Calculated properties

[r²SCAN+rVV10] α-cristobalite SiO2(101) with 4.9 single silanols per nm², band of the Si-O stretch of OH bonded to Hf and Si (one mode per cell) at the reacting site before the step Hf-O-H* + SiMe3(NMe2) → Hf-O-SiMe3* + HNMe2 (earlier: HfCl4 binds at O-H and loses Cl as HCl, then H2O replaces the grafted group's Cl with OH, releasing HCl (three times)), 1.6 nm² cell (remark: such values missed their lab check in r2SCAN+rVV10): vibrational frequency in the harmonic approximation = 851 cm-1, harmonic frequency with H replaced by D = 859 cm-1